{"compound": "amorphous Ga-Zn oxide (Ga:Zn = 1:5)", "system": "O atom (neighbours Ga at 1.85 Å (which has 4 O), Zn at 1.91 Å (4 O), Zn at 2.04 Å (4 O), Zn at 2.09 Å (4 O)), defect-free, quenched sample 5, 1 eV broadening, energy scale calibrated to ZnO's measured peak", "method": "r2SCAN with a full core hole", "remark": "such values missed their lab check; a learned potential made the glass", "onset energy of the oxygen K-edge NEXAFS spectrum at the 0.25 Mb level [eV]": 532.81, "O K-edge XAS intensity-weighted average energy (IWAE, 528–548 eV) [eV]": 538.69, "O K-edge XANES peak energy (peak 1 of 2) [eV]": 535.3, "energy position of oxygen K-edge XANES peak 2 of 2 [eV]": 537.7}
{"compound": "amorphous In-Ga-Zn-O (In:Ga:Zn = 1:1:2)", "system": "O atom (neighbours Ga at 1.84 Å (which has 4 O), Ga at 1.85 Å (4 O), Zn at 2.01 Å (4 O)), non-defective cell, melt-quench realization 7, spectrum broadened by 1 eV, photon energies calibrated using the experimental ZnO peak", "method": "r2SCAN with a full core hole", "remark": "such values missed their lab check; a learned potential made the glass", "onset energy of the oxygen K-edge NEXAFS spectrum at the 0.25 Mb level [eV]": 532.48, "O K-edge XAS intensity-weighted average energy (IWAE, 528–548 eV) [eV]": 538.79, "O K-edge XANES peak energy (peak 1 of 4) [eV]": 534.7, "energy position of oxygen K-edge XANES peak 2 of 4 [eV]": 537.1, "position of the 3rd of 4 oxygen K-edge X-ray absorption peaks [eV]": 544.6, "O K-edge XANES peak energy (peak 4 of 4) [eV]": 546.9}
{"compound": "amorphous In-Ga-Zn-O (In:Ga:Zn = 5:1:6)", "system": "O atom (neighbours In at 2.16 Å (which has 5 O), In at 2.16 Å (5 O), In at 2.26 Å (5 O), In at 2.27 Å (6 O); 2.71 Å from the defect) at an O vacancy (charge +2; the missing O was bonded to 3 In; nearest metals In at 2.1 Å, In at 2.3 Å, In at 2.4 Å, In at 3.0 Å and In at 3.2 Å), 1 eV smearing, energy calibration from the experimental ZnO peak position", "method": "r2SCAN with half a core hole", "remark": "such values missed their lab check; a learned potential made the glass", "onset energy of the oxygen K-edge NEXAFS spectrum at the 0.25 Mb level [eV]": 530.57, "O K-edge XAS intensity-weighted average energy (IWAE, 528–548 eV) [eV]": 538.03, "O K-edge XANES peak energy (peak 1 of 2) [eV]": 534.4, "energy position of oxygen K-edge XANES peak 2 of 2 [eV]": 537.3}
{"compound": "amorphous In-Ga-Zn-O (In:Ga:Zn = 2:2:1)", "system": "O atom (neighbours Ga at 1.81 Å (which has 4 O), Ga at 1.95 Å (5 O), Zn at 2.08 Å (5 O)), non-defective cell, melt-quench realization 6, spectrum broadened by 1 eV, photon energies calibrated using the experimental ZnO peak", "method": "r2SCAN with half a core hole", "remark": "such values missed their lab check; a learned potential made the glass", "onset energy of the oxygen K-edge NEXAFS spectrum at the 0.25 Mb level [eV]": 532.36, "O K-edge XAS intensity-weighted average energy (IWAE, 528–548 eV) [eV]": 538.98, "O K-edge XANES peak energy (peak 1 of 2) [eV]": 535.5, "energy position of oxygen K-edge XANES peak 2 of 2 [eV]": 542.0}
{"compound": "a-InGaO (In:Ga = 1:5)", "system": "O atom (of a hydroxyl; neighbours Ga at 1.96 Å (which has 5 O), In at 2.15 Å (6 O); H at 0.995 Å; 1.0 Å from the defect) at interstitial H (charge +1; as a hydroxyl; nearest metals Ga at 2.4 Å, Ga at 2.5 Å, In at 2.5 Å, Ga at 2.8 Å and Ga at 2.9 Å), 1 eV smearing, energy calibration from the experimental ZnO peak position", "method": "r2SCAN with a full core hole", "remark": "such values missed their lab check; a learned potential made the glass", "onset energy of the oxygen K-edge NEXAFS spectrum at the 0.25 Mb level [eV]": 533.89, "O K-edge XAS intensity-weighted average energy (IWAE, 528–548 eV) [eV]": 539.73, "O K-edge XANES peak energy (peak 1 of 4) [eV]": 535.2, "energy position of oxygen K-edge XANES peak 2 of 4 [eV]": 538.6, "position of the 3rd of 4 oxygen K-edge X-ray absorption peaks [eV]": 540.5, "O K-edge XANES peak energy (peak 4 of 4) [eV]": 543.7}
{"compound": "amorphous In-Ga-Zn-O (In:Ga:Zn = 3:2:1)", "system": "O atom (neighbours Zn at 2.05 Å (which has 5 O), Ga at 2.09 Å (5 O), In at 2.23 Å (6 O), In at 2.26 Å (6 O)), non-defective cell, melt-quench realization 1, spectrum broadened by 1 eV, photon energies calibrated using the experimental ZnO peak", "method": "LAK with a full core hole on r2SCAN geometries", "remark": "such values missed their lab check; a learned potential made the glass", "onset energy of the oxygen K-edge NEXAFS spectrum at the 0.25 Mb level [eV]": 531.53, "O K-edge XAS intensity-weighted average energy (IWAE, 528–548 eV) [eV]": 538.38, "O K-edge XANES peak energy (peak 1 of 3) [eV]": 534.0, "energy position of oxygen K-edge XANES peak 2 of 3 [eV]": 538.1, "position of the 3rd of 3 oxygen K-edge X-ray absorption peaks [eV]": 545.2}
{"compound": "amorphous In-Ga-Zn-O (In:Ga:Zn = 1:3:6)", "system": "O atom (of a hydroxyl; neighbours Ga at 1.89 Å (which has 4 O), Zn at 2.10 Å (5 O), Zn at 2.21 Å (4 O); H at 0.977 Å; 0.98 Å from the defect) at interstitial H (charge +1; as a hydroxyl; nearest metals Zn at 2.3 Å, Ga at 2.5 Å, Ga at 2.6 Å, Zn at 2.7 Å and Ga at 3.1 Å), 1 eV smearing, energy calibration from the experimental ZnO peak position", "method": "r2SCAN with a full core hole", "remark": "such values missed their lab check; a learned potential made the glass", "onset energy of the oxygen K-edge NEXAFS spectrum at the 0.25 Mb level [eV]": 534.21, "O K-edge XAS intensity-weighted average energy (IWAE, 528–548 eV) [eV]": 539.45, "O K-edge XAS peak position (only peak) [eV]": 537.3}
{"compound": "a-GaZnO (Ga:Zn = 1:1)", "system": "O atom (of a hydroxyl; neighbours Ga at 1.93 Å (which has 5 O), Zn at 2.02 Å (5 O), Zn at 2.14 Å (4 O); H at 0.983 Å; 0.98 Å from the defect) at interstitial H (charge +1; as a hydroxyl; nearest metals Zn at 2.3 Å, Ga at 2.6 Å, Ga at 2.6 Å, Zn at 2.6 Å and Zn at 2.7 Å), 1 eV smearing, energy calibration from the experimental ZnO peak position", "method": "LAK with a full core hole on r2SCAN geometries", "remark": "such values missed their lab check; a learned potential made the glass", "onset energy of the oxygen K-edge NEXAFS spectrum at the 0.25 Mb level [eV]": 534.11, "O K-edge XAS intensity-weighted average energy (IWAE, 528–548 eV) [eV]": 539.95, "O K-edge XANES peak energy (peak 1 of 2) [eV]": 536.7, "energy position of oxygen K-edge XANES peak 2 of 2 [eV]": 539.7}
{"compound": "amorphous In-Ga-Zn-O (In:Ga:Zn = 3:1:1)", "system": "O atom (neighbours Ga at 1.88 Å (which has 5 O), Zn at 1.95 Å (4 O), In at 2.11 Å (6 O); 2.21 Å from the defect) at an O vacancy (charge +2; the missing O was bonded to 1 In and 2 Ga; nearest metals Ga at 2.1 Å, Ga at 2.2 Å, In at 2.8 Å, In at 3.4 Å and In at 3.5 Å), 1 eV smearing, energy calibration from the experimental ZnO peak position", "method": "r2SCAN with a full core hole", "remark": "such values missed their lab check; a learned potential made the glass", "onset energy of the oxygen K-edge NEXAFS spectrum at the 0.25 Mb level [eV]": 531.96, "O K-edge XAS intensity-weighted average energy (IWAE, 528–548 eV) [eV]": 538.43, "O K-edge XANES peak energy (peak 1 of 2) [eV]": 533.5, "energy position of oxygen K-edge XANES peak 2 of 2 [eV]": 538.2}
{"compound": "a-InGaZnO4 (cooling rate 3 K/ps)", "system": "O atom (neighbours Ga at 1.85 Å (which has 4 O), Zn at 1.90 Å (4 O), Zn at 2.07 Å (5 O)), non-defective cell, melt-quench realization 5, spectrum broadened by 1 eV, photon energies calibrated using the experimental ZnO peak", "method": "r2SCAN with half a core hole", "remark": "such values missed their lab check; a learned potential made the glass", "onset energy of the oxygen K-edge NEXAFS spectrum at the 0.25 Mb level [eV]": 532.26, "O K-edge XAS intensity-weighted average energy (IWAE, 528–548 eV) [eV]": 538.79, "O K-edge XANES peak energy (peak 1 of 3) [eV]": 535.0, "energy position of oxygen K-edge XANES peak 2 of 3 [eV]": 540.5, "position of the 3rd of 3 oxygen K-edge X-ray absorption peaks [eV]": 545.4}
{"compound": "amorphous In-Zn oxide (In:Zn = 1:2)", "system": "O atom (of a hydroxyl; neighbours Zn at 2.02 Å (which has 4 O), In at 2.16 Å (5 O), In at 2.34 Å (6 O); H at 1.010 Å; 1.01 Å from the defect) at interstitial H (charge +1; as a hydroxyl; nearest metals Zn at 2.4 Å, Zn at 2.6 Å, Zn at 2.6 Å, In at 2.7 Å and In at 2.8 Å), 1 eV broadening, energy scale calibrated to ZnO's measured peak", "method": "LAK with a full core hole on r2SCAN geometries", "remark": "such values missed their lab check; a learned potential made the glass", "onset energy of the oxygen K-edge NEXAFS spectrum at the 0.25 Mb level [eV]": 533.16, "O K-edge XAS intensity-weighted average energy (IWAE, 528–548 eV) [eV]": 539.68, "O K-edge XANES peak energy (peak 1 of 2) [eV]": 535.5, "energy position of oxygen K-edge XANES peak 2 of 2 [eV]": 539.7}
{"compound": "amorphous In-Ga-Zn-O (In:Ga:Zn = 2:1:1)", "system": "random O atom, non-defective", "method": "r2SCAN with half a core hole", "remark": "such values missed their lab check; a learned potential made the glass", "64-site average of the O K-shell photoabsorption threshold Eth (0.25 Mb crossing, 1 eV smearing, calibrated to the experimental ZnO peak position) [eV]": 531.78, "min E_onset of the O K edge (64 sites, σ_abs = 0.25 Mb, broadening 1 eV, aligned to exp. ZnO peak) [eV]": 530.72, "highest O K-edge XAS onset energy among 64 sites (at a cross section of 0.25 Mb, broadened by 1 eV, aligned to the experimental ZnO peak) [eV]": 533.10, "site-to-site variation in the oxygen K-edge onset (1σ, 64 sites) [eV]": 0.48, "mean E_onset at the O K edge (7 sites bonded to 2 In + 1 Ga, threshold 0.25 Mb, broadening 1 eV, calibrated to expt. ZnO peak) [eV]": 531.80, "site-averaged O K-edge XANES onset energy (8 sites with 2 In, 1 Ga, and 1 Zn nearest neighbors, 0.25 Mb cross-section criterion, 1 eV broadening, energy scale aligned with the measured ZnO peak) [eV]": 531.89}
{"compound": "a-GaZnO (Ga:Zn = 5:1)", "system": "O atom (of a hydroxyl; neighbours Ga at 1.90 Å (which has 4 O), Ga at 1.90 Å (4 O); H at 0.969 Å; 0.97 Å from the defect) at interstitial H (charge +1; as a hydroxyl; nearest metals Ga at 2.5 Å, Ga at 2.5 Å, Ga at 2.8 Å, Zn at 3.1 Å and Zn at 3.3 Å), 1 eV smearing, energy calibration from the experimental ZnO peak position", "method": "r2SCAN with a full core hole", "remark": "such values missed their lab check; a learned potential made the glass", "onset energy of the oxygen K-edge NEXAFS spectrum at the 0.25 Mb level [eV]": 534.67, "O K-edge XAS intensity-weighted average energy (IWAE, 528–548 eV) [eV]": 539.65, "O K-edge XANES peak energy (peak 1 of 2) [eV]": 536.4, "energy position of oxygen K-edge XANES peak 2 of 2 [eV]": 539.4}
{"compound": "a-GaZnO (Ga:Zn = 2:1)", "system": "O atom (neighbours Ga at 1.97 Å (which has 4 O), Zn at 1.97 Å (4 O), Zn at 2.10 Å (4 O), Zn at 2.11 Å (4 O); 3.89 Å from the defect) at an O vacancy (charge 0; the missing O was bonded to 3 Ga; nearest metals Ga at 1.6 Å, Ga at 1.7 Å, Zn at 3.4 Å, Zn at 3.4 Å and Ga at 3.5 Å), 1 eV smearing, energy calibration from the experimental ZnO peak position", "method": "LAK with a full core hole on r2SCAN geometries", "remark": "such values missed their lab check; a learned potential made the glass; includes a lasting rearrangement of the glass", "onset energy of the oxygen K-edge NEXAFS spectrum at the 0.25 Mb level [eV]": 532.37, "O K-edge XAS intensity-weighted average energy (IWAE, 528–548 eV) [eV]": 538.34, "O K-edge XANES peak energy (peak 1 of 3) [eV]": 534.0, "energy position of oxygen K-edge XANES peak 2 of 3 [eV]": 540.0, "position of the 3rd of 3 oxygen K-edge X-ray absorption peaks [eV]": 545.5}
{"compound": "amorphous In-Ga-Zn oxide (In:Ga:Zn = 1:4:1)", "system": "O atom (neighbours Ga at 1.83 Å (which has 4 O), Ga at 1.92 Å (4 O), Ga at 2.15 Å (5 O)), defect-free, quenched sample 2, 1 eV broadening, energy scale calibrated to ZnO's measured peak", "method": "LAK with a full core hole on r2SCAN geometries", "remark": "such values missed their lab check; a learned potential made the glass", "onset energy of the oxygen K-edge NEXAFS spectrum at the 0.25 Mb level [eV]": 532.41, "O K-edge XAS intensity-weighted average energy (IWAE, 528–548 eV) [eV]": 538.47, "O K-edge XANES peak energy (peak 1 of 2) [eV]": 536.0, "energy position of oxygen K-edge XANES peak 2 of 2 [eV]": 539.8}
{"compound": "a-InZnO (In:Zn = 1:5)", "system": "O atom (neighbours Zn at 1.88 Å (which has 3 O), Zn at 1.90 Å (4 O), Zn at 1.92 Å (4 O); 3.35 Å from the defect) at an O vacancy (charge 0; the missing O was bonded to 4 Zn; nearest metals Zn at 1.6 Å, Zn at 1.7 Å, Zn at 1.8 Å, Zn at 2.0 Å and Zn at 3.4 Å), 1 eV smearing, energy calibration from the experimental ZnO peak position", "method": "r2SCAN with a full core hole", "remark": "such values missed their lab check; a learned potential made the glass", "onset energy of the oxygen K-edge NEXAFS spectrum at the 0.25 Mb level [eV]": 531.25, "O K-edge XAS intensity-weighted average energy (IWAE, 528–548 eV) [eV]": 538.65, "O K-edge XANES peak energy (peak 1 of 4) [eV]": 534.9, "energy position of oxygen K-edge XANES peak 2 of 4 [eV]": 539.1, "position of the 3rd of 4 oxygen K-edge X-ray absorption peaks [eV]": 544.1, "O K-edge XANES peak energy (peak 4 of 4) [eV]": 546.0}
{"compound": "amorphous In-Ga-Zn-O (In:Ga:Zn = 2:1:3)", "system": "O atom (neighbours Zn at 2.01 Å (which has 4 O), Zn at 2.04 Å (5 O), In at 2.12 Å (5 O), In at 2.15 Å (5 O); 2.12 Å from the defect) at an O vacancy (charge +2; the missing O was bonded to 1 In, 1 Ga and 2 Zn; nearest metals Zn at 1.8 Å, In at 2.1 Å, Zn at 2.5 Å, Ga at 2.7 Å and Zn at 3.1 Å), 1 eV smearing, energy calibration from the experimental ZnO peak position", "method": "r2SCAN with half a core hole", "remark": "such values missed their lab check; a learned potential made the glass; includes a lasting rearrangement of the glass", "onset energy of the oxygen K-edge NEXAFS spectrum at the 0.25 Mb level [eV]": 531.03, "O K-edge XAS intensity-weighted average energy (IWAE, 528–548 eV) [eV]": 538.79, "O K-edge XANES peak energy (peak 1 of 5) [eV]": 534.5, "energy position of oxygen K-edge XANES peak 2 of 5 [eV]": 537.7, "position of the 3rd of 5 oxygen K-edge X-ray absorption peaks [eV]": 539.8, "O K-edge XANES peak energy (peak 4 of 5) [eV]": 543.3}